According to SevenNet-l3i5+D3(BJ) (machine-learned potential), OSiSr₃ (100) (#62) (3.5 Å thick film) has a surface energy per unit area of 0.7 J/m2.